According to PBEsol, pyrite-type RuTe₂ (at 1 GPa) has a mean density of states in a window of roughly ±0.4 eV centred on EF of 0.647 states/eV per atom, an isotropic shear modulus μ (Hill approximation) of 85.14 GPa, a Young's modulus (Voigt–Reuss–Hill average) of 211.7 GPa, a c11 of 283.1 GPa, a c12 of 64.41 GPa and a c44 of 71.98 GPa. At the r2SCAN level, YAu2Tl in Fm-3m shows a mean density of states in a window of roughly ±0.2 eV centred on EF of 0.418 states/eV per atom and an average vF of 8.874 10⁵ m/s. According to r2SCAN+SOC, Hf₄Zr₄SiGe₃ in I4mm has a ΔHf of -0.68 eV per atom. At the r2SCAN+D3(BJ) level, Ca₄H₆BrCl in C2/m (+1.5% biaxial strain in the (010) plane) shows a ΔE vs. the undeformed cell of 1.792 meV/atom and a mean in-plane stress σ∥ (positive = tensile) of 1.308 GPa. At the HSE03 level, InZnZrHf in P4mm (on the lattice of HfTiZnIn) shows a calculated band-gap energy of 0.00 eV. At the r2SCAN level, RhYLaGe in Amm2 shows a ΔHf of -0.91 eV per atom. According to MACE-MPA-0+D3(BJ) (machine-learned potential), stannite ZnCu₂GeS₄ in I4̄2m (+2.4% uniaxial strain along [001], other dimensions held) has a lowest q = 0 optical phonon frequency ν_opt (minus sign if imaginary) of 76.46 1/cm. At the SG4 level, YLiTe₂ in P3̄m1 shows a Debye temperature derived from elastic moduli of 239.9 K. At the MACE-MPA-0 (machine-learned potential) level, La₆Sb₃SeS₂ in C2/m shows an isotropic shear modulus μ (Hill approximation) of 34.44 GPa, a Young's modulus (Voigt–Reuss–Hill average) of 86.78 GPa, a highest Γ-point phonon frequency of the simulation cell of 186.9 1/cm, a ΔE_mix vs. P4/mmm La₂SbSe and P4/mmm La₂SbS of -0.253 meV/atom, a polycrystalline Poisson's ratio ν (Hill average) of 0.260 and a longitudinal sound velocity vl (polycrystalline) of 4.209 km/s. At the optB88-vdW level, WMo3Se4Te4 in P3m1 (+1.12% shear strain between [1-100] and [11-20]) shows a ΔE vs. the undeformed cell of 0.500 meV/atom and a shearing stress (τ) of 0.584 GPa. According to HISS, FePd2Al3 in P-3m1 (remark: not the ground state) has a mean density of states in a window of roughly ±0.4 eV centred on EF of 0.212 states/eV per atom, a spin polarization near EF of -8.50 % and a maximum site-projected spin moment of 2.783 μB. According to r2SCAN+SOC, Al₄Pt₂RhCu in P4mm has an average volume per atom of 13.8 A^3/atom. Measurements on VYO4 (I41/amd) find a band gap of 3.8 eV. At the DD-r2SCANH level, scheelite-type VYO₄ in I4₁/a shows a calculated direct band gap of 5.137 eV. According to PET-OMat-S (machine-learned potential), SnAlTa in Imma has a K0 of 93 GPa. According to WC, Ga₂ScSr in Amm2 has a mean density of states in a window of roughly ±0.2 eV centred on EF of 0.741 states/eV per atom and an average vF of 3.163 10⁵ m/s. According to PBE0-1/3, InGa2AsSb2 in I-4m2 has a calculated band-gap energy of 1.36 eV.